Calculated properties

Calculations on Mg18Se5S13 [R3m] (temperature: 300) with Boltzmann equation in PET-MAD, on a structure that the potential relaxed and DFT didn't yield a Γ_4ph/Γ_total of heat-carrying modes (300 K, BTE, ML potential) of 8.6 %, a MFP below which phonons contribute 50% of κ_lat at room temperature (ML potential, BTE) of 147.1 nm, a lattice contribution to the a-axis thermal conductivity at room temperature (MLFF + BTE) of 8.99 W/mK, a lattice thermal conductivity κb at room temperature from BTE calculations with an ML potential of 8.99 W/mK and a c-axis lattice thermal conductivity at room temperature from the Boltzmann transport equation with a machine-learned potential of 9.71 W/mK.

With Boltzmann equation in PET-MAD, on a structure that the potential relaxed and DFT didn't, we obtain for Au6HgSi22P6 [R-3] (temperature: 300) a Γ_4ph/Γ_total of heat-carrying modes (300 K, BTE, ML potential) of 11.0 %, a MFP below which phonons contribute 50% of κ_lat at room temperature (ML potential, BTE) of 108.2 nm, a lattice contribution to the a-axis thermal conductivity at room temperature (MLFF + BTE) of 19.28 W/mK, a lattice thermal conductivity κb at room temperature from BTE calculations with an ML potential of 19.28 W/mK and a c-axis lattice thermal conductivity at room temperature from the Boltzmann transport equation with a machine-learned potential of 20.70 W/mK.